First-principles data

Q: What does PBEsol on HSE06 geometries give for an yttrium-for-aluminum substitution neighboring a nitrogen self-interstitial in aluminum nitride AlN (charge +1, spin 1, about C1 symmetry, nucleus: N with 1 N at 1.25 Å, 2 Al at 1.81 to 2.30 Å and 1 Y at 2.31 Å, part of the defect and with the most spin)?
A: The isotropic ¹⁴N hyperfine coupling a is 8.81 MHz, the axial ¹⁴N hyperfine coupling b (A∥ = a + 2b) is -11.5 MHz, the quadrupole coupling eQVzz/h of ¹⁴N is -0.56 MHz and the net spin on the atom (in its Voronoi cell) is 0.858 electrons.

Q: What does PBEsol on HSE06 geometries give for a fluorine-for-nitrogen substitution neighboring a phosphorus-for-nitrogen substitution in gallium nitride GaN (charge +1, spin 1/2, about C1 symmetry, nucleus: N with 4 Ga at 1.92 to 1.96 Å, 3.43 Å from the atom with the most spin, mean of 2 alike) (remark: this charge is never the stable one)?
A: The isotropic ¹⁴N hyperfine coupling a is 17.4 MHz, the axial ¹⁴N hyperfine coupling b (A∥ = a + 2b) is 2.66 MHz and the net spin on the atom (in its Voronoi cell) is 0.059 electrons.

Q: What does r²SCAN on HSE06 geometries give for a silicon-for-boron substitution neighboring a missing nitrogen atom in h-BN (at the measured lattice, charge +1, spin 1/2, about C2 symmetry, nucleus: N with 2 B at 1.44 to 1.47 Å and 1 Si at 1.71 Å, 2.83 Å from the atom with the most spin, mean of 2 alike) (remark: in a test radical the isotropic part was over 25% off the all-electron value)?
A: The isotropic ¹⁴N hyperfine coupling a is 6.35 MHz and the axial ¹⁴N hyperfine coupling b (A∥ = a + 2b) is 1.56 MHz.

Task: estimate the PBEsol on HSE06 geometries result for a bismuth-for-silicon substitution in beta-Si3N4 in P63/m (charge 0, spin 1/2, about Cs symmetry, nucleus: N with 2 Si at 1.68 to 1.69 Å and 1 Bi at 2.09 Å, 3.48 Å from the atom with the most spin) (remark: this charge is never the stable one).
Answer: isotropic ¹⁴N hyperfine coupling a 32.3 MHz, axial ¹⁴N hyperfine coupling b (A∥ = a + 2b) 7.50 MHz, quadrupole coupling eQVzz/h of ¹⁴N -2.46 MHz and net spin on the atom (in its Voronoi cell) 0.139 electrons